Computed values

filled skutterudite LaRu4Sb12; HSEsol (remark: perhaps far from converged in the k-mesh); single-crystal elastic constant C33 236 GPa; single-crystal elastic constant C44 48.0 GPa; single-crystal elastic constant C66 48.0 GPa